Relaxed structures from a DFT study of the C vacancy at the 30° Shockley partial in C (Fd-3m)

They can include metastable forms and reference structures, such as a clean host or a free molecule. Learned potentials proposed many of the starting structures, and made any amorphous part.

The defect in the dipole's cell (C575), relaxed in r2SCAN:
575
Lattice="13.4648 -12.3769 0.6472 12.7765 12.3769 -0.4994 0 0 10.0687" pbc="T T T"
C 7.858 5.919 -0.175
C 10.814 3.852 -0.056
C 16.621 4.381 -0.078
C 12.256 5.909 -0.054
C 16.609 5.913 -0.088
C 9.329 6.431 -0.109
C 18.053 6.432 -0.13
C 9.341 7.983 -0.091
C 9.402 1.784 -0.022
C 13.777 1.799 0.012
C 10.849 2.31 -0.016
C 15.212 2.32 -0.012
C 15.181 3.859 -0.045
C 12.268 4.367 -0.044
C 13.71 6.421 -0.05
C 13.718 7.961 -0.035
C 10.816 8.487 -0.042
C 15.169 8.47 -0.045
C 10.854 10.03 0.007
C 15.191 10.009 -0.008
C 12.328 10.545 0.031
C 8.115 -0.291 0.134
C 12.399 -0.262 0.087
C 9.508 0.239 0.078
C 13.833 0.256 0.066
C 8.14 -1.852 0.207
C 18.381 -4.36 0.31
C 6.734 -3.941 0.311
C 6.733 -2.454 0.303
C 5.278 -4.429 0.373
C 19.855 -3.829 0.38
C 19.854 -2.252 0.362
C 3.85 -1.86 0.467
C 21.376 -1.77 0.605
C 3.883 -0.282 0.559
C 2.502 0.25 0.622
C 2.628 1.815 0.741
C 25.877 -0.265 0.76
C 24.458 0.266 0.797
C 4.129 2.317 0.804
C 21.503 -0.218 0.869
C 4.161 3.863 0.865
C 21.667 2.388 0.99
C 21.681 3.911 1.005
C 5.644 4.359 0.979
C 7.122 6.446 1.046
C 20.23 1.904 1.113
C 8.607 3.843 1.14
C 18.787 4.411 1.108
C 18.78 5.931 1.104
C 6.024 -0.436 1.202
C 7.183 1.746 1.156
C 15.95 1.81 1.248
C 8.639 2.296 1.188
C 17.377 2.339 1.2
C 13.004 3.854 1.224
C 17.352 3.877 1.168
C 10.071 4.365 1.179
C 14.45 4.37 1.214
C 10.062 5.913 1.169
C 14.437 5.907 1.204
C 11.526 6.425 1.199
C 15.884 6.421 1.184
C 11.537 7.969 1.217
C 15.888 7.954 1.194
C 13 8.479 1.234
C 14.58 -0.258 1.334
C 18.893 -0.208 1.313
C 11.659 0.251 1.335
C 16.011 0.266 1.306
C 11.594 1.794 1.268
C 13.037 2.312 1.259
C 13.034 10.022 1.276
C 14.491 10.536 1.278
C 11.748 -10.542 1.381
C 13.205 -10.029 1.382
C 13.238 -8.485 1.427
C 14.701 -7.974 1.448
C 13.234 -3.861 1.446
C 13.201 -2.32 1.411
C 10.287 -1.814 1.419
C 14.644 -1.801 1.402
C 10.227 -0.271 1.362
C 7.346 0.203 1.352
C 10.349 -7.96 1.467
C 10.35 -6.427 1.478
C 14.709 -6.431 1.473
C 11.797 -5.913 1.457
C 16.176 -5.919 1.501
C 11.787 -4.376 1.455
C 16.168 -4.372 1.49
C 8.883 -3.881 1.495
C 17.632 -3.849 1.528
C 8.86 -2.344 1.465
C 17.6 -2.301 1.48
C 6.007 -1.909 1.55
C 19.057 -1.75 1.51
C 20.214 0.431 1.462
C 19.12 -6.451 1.621
C 7.451 -5.936 1.556
C 7.448 -4.416 1.555
C 20.596 -4.364 1.688
C 4.556 -3.917 1.656
C 4.571 -2.393 1.671
C 22.079 -3.869 1.8
C 4.736 0.213 1.794
C 22.111 -2.322 1.859
C 23.612 -1.821 1.92
C 1.782 -0.273 1.862
C 0.364 0.254 1.896
C 23.737 -0.257 2.038
C 22.355 0.276 2.102
C 4.864 1.765 2.059
C 22.389 1.854 2.194
C 6.385 2.248 2.304
C 6.385 3.824 2.287
C 20.958 4.424 2.289
C 7.857 5.919 2.342
C 19.504 2.45 2.361
C 19.502 3.936 2.352
C 7.859 4.355 2.358
C 16.623 4.38 2.44
C 16.611 5.913 2.43
C 9.328 6.431 2.409
C 18.056 6.431 2.387
C 9.34 7.985 2.428
C 18.123 0.287 2.532
C 9.394 1.782 2.498
C 13.78 1.799 2.528
C 18.097 1.848 2.459
C 10.846 2.307 2.502
C 15.215 2.319 2.505
C 10.812 3.851 2.461
C 15.183 3.859 2.472
C 12.267 4.367 2.473
C 12.256 5.909 2.463
C 13.711 6.421 2.467
C 13.72 7.962 2.482
C 10.815 8.488 2.477
C 15.174 8.473 2.472
C 10.851 10.031 2.527
C 15.204 10.014 2.507
C 13.913 -10.557 2.624
C 12.406 -0.263 2.603
C 16.73 -0.243 2.59
C 9.469 0.24 2.608
C 13.839 0.255 2.582
C 12.324 10.544 2.552
C 11.047 -10.016 2.667
C 15.386 -10.037 2.654
C 11.069 -8.476 2.705
C 15.423 -8.493 2.707
C 12.518 -7.97 2.697
C 12.523 -6.433 2.733
C 9.613 -5.918 2.744
C 13.976 -5.916 2.732
C 9.614 -4.387 2.742
C 13.969 -4.378 2.718
C 11.052 -3.862 2.709
C 15.425 -3.86 2.726
C 11.025 -2.324 2.68
C 15.389 -2.317 2.686
C 8.118 -1.835 2.728
C 12.462 -1.808 2.658
C 16.836 -1.789 2.691
C 8.024 -0.3 2.662
C 16.899 -7.989 2.756
C 8.177 -6.437 2.79
C 16.914 -6.437 2.776
C 18.385 -5.924 2.842
C 18.383 -4.361 2.826
C 6.715 -3.899 2.832
C 6.7 -2.353 2.824
C 5.276 -4.42 2.891
C 19.859 -3.832 2.895
C 19.862 -2.264 2.875
C 3.884 -1.859 2.982
C 21.397 -1.78 3.11
C 3.988 -0.302 3.064
C 2.549 0.245 3.122
C 20.27 0.428 3.173
C 25.867 -0.265 3.289
C 21.582 -0.225 3.32
C 24.446 0.264 3.325
C 2.64 1.81 3.253
C 4.134 2.309 3.317
C 4.165 3.86 3.379
C 20.256 1.901 3.537
C 21.677 2.395 3.488
C 21.687 3.915 3.517
C 5.646 4.357 3.494
C 18.788 4.412 3.636
C 18.781 5.931 3.63
C 7.122 6.446 3.564
C 7.161 1.738 3.683
C 8.632 2.289 3.708
C 17.376 2.34 3.723
C 8.604 3.84 3.658
C 13.004 3.853 3.741
C 17.351 3.877 3.692
C 10.069 4.363 3.697
C 14.45 4.369 3.731
C 10.062 5.912 3.686
C 14.437 5.907 3.721
C 11.526 6.424 3.716
C 15.883 6.42 3.701
C 11.538 7.968 3.734
C 15.886 7.952 3.712
C 18.969 -0.206 3.763
C 11.663 0.251 3.844
C 16.004 0.264 3.833
C 11.596 1.795 3.783
C 15.949 1.81 3.77
C 13.038 2.312 3.775
C 13.001 8.479 3.75
C 13.036 10.021 3.791
C 14.494 10.536 3.791
C 11.745 -10.546 3.9
C 13.208 -10.042 3.894
C 13.239 -8.491 3.942
C 11.728 -5.891 3.893
C 13.199 -2.326 3.931
C 10.289 -1.815 3.931
C 14.642 -1.804 3.921
C 10.235 -0.27 3.869
C 14.575 -0.259 3.859
C 7.27 0.202 3.937
C 10.352 -7.958 3.98
C 14.701 -7.976 3.967
C 10.351 -6.428 3.996
C 14.703 -6.434 3.997
C 16.188 -5.919 4.016
C 11.788 -4.392 3.982
C 16.171 -4.37 4.007
C 8.885 -3.882 4.007
C 13.233 -3.873 3.966
C 17.638 -3.845 4.044
C 8.862 -2.345 3.976
C 17.608 -2.294 3.994
C 19.079 -1.743 4.018
C 19.12 -6.452 4.138
C 7.455 -5.936 4.068
C 7.449 -4.417 4.062
C 20.595 -4.363 4.206
C 4.552 -3.92 4.178
C 4.561 -2.4 4.207
C 5.982 -1.906 4.16
C 22.076 -3.866 4.321
C 22.106 -2.315 4.381
C 23.6 -1.816 4.444
C 1.794 -0.273 4.369
C 4.657 0.219 4.377
C 0.374 0.256 4.404
C 5.969 -0.433 4.525
C 23.69 -0.252 4.573
C 22.25 0.295 4.632
C 4.843 1.775 4.588
C 22.354 1.853 4.713
C 6.378 2.259 4.825
C 6.382 3.827 4.806
C 20.964 4.417 4.805
C 19.538 2.35 4.874
C 19.523 3.895 4.865
C 7.858 4.356 4.875
C 7.858 5.919 4.859
C 16.61 5.913 4.947
C 9.329 6.431 4.925
C 18.054 6.432 4.904
C 9.341 7.983 4.944
C 18.215 0.296 5.038
C 9.403 1.783 5.012
C 13.777 1.799 5.046
C 18.12 1.831 4.971
C 10.849 2.31 5.018
C 15.212 2.319 5.022
C 10.814 3.852 4.978
C 15.181 3.859 4.989
C 12.268 4.367 4.99
C 16.621 4.381 4.957
C 12.256 5.909 4.981
C 13.711 6.421 4.985
C 13.718 7.961 4.999
C 10.816 8.487 4.992
C 15.169 8.47 4.99
C 10.854 10.03 5.042
C 15.191 10.009 5.026
C 13.918 -10.553 5.14
C 12.399 -0.263 5.12
C 16.771 -0.244 5.093
C 9.508 0.238 5.112
C 13.832 0.255 5.1
C 12.328 10.545 5.066
C 11.032 -10.027 5.185
C 15.389 -10.038 5.169
C 11.075 -8.468 5.215
C 15.426 -8.493 5.221
C 12.527 -8.085 5.184
C 13.966 -4.387 5.237
C 11.053 -3.866 5.231
C 15.435 -3.852 5.245
C 11.023 -2.326 5.197
C 15.395 -2.312 5.201
C 8.141 -1.853 5.241
C 12.459 -1.808 5.175
C 16.847 -1.786 5.205
C 8.116 -0.292 5.168
C 16.902 -7.991 5.272
C 8.182 -6.435 5.31
C 16.917 -6.437 5.294
C 9.627 -5.915 5.267
C 14.109 -5.883 5.261
C 9.614 -4.385 5.26
C 18.383 -4.36 5.344
C 6.735 -3.941 5.345
C 6.734 -2.455 5.337
C 18.387 -5.925 5.36
C 5.279 -4.429 5.407
C 19.856 -3.829 5.414
C 19.855 -2.252 5.396
C 3.85 -1.86 5.502
C 21.376 -1.77 5.639
C 3.883 -0.282 5.594
C 2.502 0.25 5.657
C 25.877 -0.264 5.796
C 24.458 0.266 5.831
C 2.628 1.815 5.776
C 4.129 2.317 5.839
C 21.503 -0.218 5.903
C 4.162 3.863 5.899
C 21.67 2.391 6.024
C 21.689 3.916 6.037
C 5.645 4.359 6.013
C 20.232 1.906 6.147
C 18.789 4.412 6.142
C 18.782 5.931 6.139
C 7.123 6.446 6.081
C 6.025 -0.436 6.236
C 7.183 1.745 6.19
C 8.639 2.295 6.222
C 17.378 2.34 6.235
C 8.608 3.843 6.174
C 17.353 3.877 6.203
C 10.071 4.365 6.214
C 14.45 4.37 6.248
C 10.062 5.914 6.203
C 14.438 5.907 6.238
C 11.526 6.425 6.234
C 15.885 6.421 6.218
C 15.888 7.954 6.228
C 18.894 -0.207 6.348
C 16.011 0.267 6.34
C 11.594 1.795 6.302
C 15.951 1.81 6.282
C 13.037 2.312 6.293
C 13.004 3.854 6.259
C 11.537 7.969 6.252
C 13 8.479 6.268
C 13.034 10.023 6.311
C 14.491 10.537 6.313
C 11.749 -10.54 6.415
C 13.208 -10.032 6.416
C 13.24 -8.465 6.447
C 13.202 -2.319 6.445
C 14.645 -1.8 6.436
C 10.227 -0.271 6.396
C 14.58 -0.257 6.368
C 7.346 0.203 6.386
C 11.659 0.251 6.369
C 10.362 -7.952 6.498
C 14.705 -7.971 6.477
C 10.365 -6.418 6.505
C 14.722 -6.427 6.503
C 16.196 -5.918 6.543
C 11.787 -4.369 6.491
C 16.174 -4.37 6.526
C 8.885 -3.88 6.53
C 13.235 -3.86 6.481
C 8.86 -2.344 6.499
C 17.603 -2.299 6.514
C 10.287 -1.814 6.454
C 19.058 -1.749 6.545
C 20.215 0.433 6.496
C 7.455 -5.935 6.592
C 11.746 -5.847 6.59
C 7.449 -4.416 6.59
C 17.636 -3.847 6.564
C 6.008 -1.909 6.584
C 19.121 -6.451 6.657
C 20.597 -4.364 6.722
C 4.556 -3.916 6.69
C 4.571 -2.393 6.706
C 22.079 -3.868 6.835
C 4.736 0.213 6.828
C 22.111 -2.321 6.894
C 1.782 -0.271 6.897
C 0.363 0.258 6.933
C 23.612 -1.82 6.955
C 23.737 -0.255 7.072
C 22.356 0.278 7.136
C 4.864 1.765 7.094
C 22.391 1.857 7.227
C 6.386 2.248 7.339
C 6.385 3.824 7.322
C 20.961 4.426 7.322
C 19.505 2.451 7.395
C 19.504 3.937 7.386
C 7.859 4.355 7.393
C 7.858 5.92 7.377
C 9.328 6.432 7.443
C 18.056 6.431 7.421
C 9.394 1.782 7.532
C 18.098 1.849 7.493
C 10.846 2.308 7.536
C 15.216 2.319 7.539
C 10.812 3.851 7.496
C 15.183 3.859 7.506
C 12.267 4.367 7.507
C 16.624 4.381 7.474
C 12.256 5.909 7.498
C 16.611 5.913 7.464
C 13.711 6.422 7.501
C 9.34 7.985 7.462
C 13.72 7.963 7.516
C 10.815 8.488 7.511
C 15.174 8.473 7.506
C 15.204 10.015 7.541
C 12.407 -0.26 7.637
C 16.731 -0.242 7.624
C 9.468 0.241 7.642
C 13.84 0.257 7.616
C 18.124 0.288 7.566
C 13.78 1.8 7.562
C 10.851 10.032 7.562
C 12.323 10.546 7.586
C 13.912 -10.549 7.663
C 11.049 -10.012 7.701
C 15.385 -10.035 7.688
C 11.074 -8.47 7.735
C 15.423 -8.491 7.738
C 12.52 -7.957 7.719
C 12.531 -6.417 7.732
C 13.972 -4.371 7.747
C 11.024 -2.317 7.717
C 15.391 -2.314 7.719
C 12.462 -1.803 7.692
C 16.838 -1.787 7.725
C 8.024 -0.3 7.696
C 16.901 -7.988 7.791
C 8.181 -6.435 7.828
C 16.92 -6.436 7.815
C 9.62 -5.913 7.79
C 13.985 -5.91 7.753
C 9.615 -4.382 7.778
C 15.427 -3.856 7.76
C 11.051 -3.849 7.755
C 8.118 -1.834 7.763
C 18.388 -5.924 7.88
C 5.276 -4.42 7.925
C 18.385 -4.36 7.862
C 6.715 -3.898 7.867
C 19.86 -3.832 7.93
C 6.7 -2.353 7.858
C 19.863 -2.263 7.91
C 3.884 -1.859 8.016
C 21.397 -1.779 8.145
C 3.988 -0.301 8.098
C 2.549 0.246 8.157
C 20.271 0.43 8.208
C 25.866 -0.262 8.324
C 2.639 1.811 8.287
C 21.583 -0.223 8.354
C 24.446 0.269 8.36
C 4.134 2.309 8.351
C 4.164 3.861 8.414
C 21.678 2.397 8.522
C 5.646 4.358 8.529
C 20.257 1.902 8.571
C 21.688 3.917 8.551
C 7.123 6.446 8.599
C 7.161 1.738 8.717
C 8.632 2.29 8.742
C 8.604 3.841 8.692
C 17.352 3.878 8.726
C 10.069 4.363 8.731
C 18.788 4.412 8.669
C 10.062 5.912 8.72
C 18.781 5.932 8.664
C 15.883 6.421 8.735
C 15.886 7.952 8.746
C 18.97 -0.206 8.798
C 11.596 1.795 8.817
C 15.949 1.81 8.805
C 13.038 2.313 8.809
C 17.376 2.34 8.757
C 13.004 3.854 8.775
C 14.45 4.37 8.765
C 14.437 5.907 8.755
C 11.526 6.424 8.751
C 11.538 7.968 8.768
C 13.001 8.479 8.784
C 13.036 10.022 8.825
C 14.494 10.537 8.826
C 11.745 -10.54 8.936
C 13.203 -10.024 8.936
C 10.234 -0.268 8.905
C 14.576 -0.256 8.893
C 11.663 0.252 8.878
C 16.004 0.265 8.867
C 13.237 -8.479 8.974
C 10.354 -7.955 9.016
C 14.701 -7.971 8.997
C 10.354 -6.423 9.03
C 14.713 -6.427 9.018
C 11.8 -5.907 9.019
C 11.788 -4.37 9.007
C 16.171 -4.368 9.041
C 8.884 -3.88 9.043
C 13.236 -3.858 8.997
C 8.861 -2.343 9.012
C 13.201 -2.317 8.963
C 17.608 -2.294 9.029
C 10.288 -1.81 8.967
C 14.644 -1.8 8.955
C 7.27 0.202 8.971
C 7.454 -5.935 9.103
C 16.18 -5.917 9.052
C 7.449 -4.416 9.097
C 17.637 -3.845 9.079
C 19.08 -1.742 9.052
C 19.121 -6.451 9.174
C 20.596 -4.362 9.241
C 4.551 -3.92 9.213
C 4.561 -2.4 9.242
C 5.982 -1.905 9.195
C 22.076 -3.865 9.355
C 22.106 -2.314 9.416
C 1.793 -0.272 9.403
C 4.657 0.219 9.411
C 0.373 0.259 9.438
C 23.6 -1.815 9.478
C 5.969 -0.433 9.559
C 23.69 -0.25 9.607
C 4.843 1.775 9.622
C 22.251 0.297 9.666
C 22.355 1.855 9.748
C 6.382 3.827 9.84
C 20.961 4.416 9.839
C 6.378 2.259 9.859
C 19.538 2.349 9.908
C 19.522 3.894 9.899
C 7.858 4.356 9.91
C 18.12 1.83 10.005
C 16.77 -0.245 10.128
C 18.214 0.296 10.072
C 13.915 -10.549 10.175
C 11.035 -10.019 10.221
C 15.388 -10.036 10.203
C 12.518 -7.967 10.247
C 11.022 -2.322 10.232
C 15.393 -2.313 10.235
C 12.459 -1.805 10.209
C 16.845 -1.787 10.239
C 11.065 -8.477 10.256
C 15.424 -8.492 10.255
C 16.899 -7.99 10.307
C 8.179 -6.436 10.344
C 12.527 -6.426 10.267
C 16.911 -6.437 10.328
C 9.624 -5.917 10.302
C 13.982 -5.914 10.274
C 9.614 -4.384 10.294
C 13.972 -4.372 10.266
C 11.054 -3.862 10.265
C 15.427 -3.857 10.277
C 18.383 -5.925 10.395
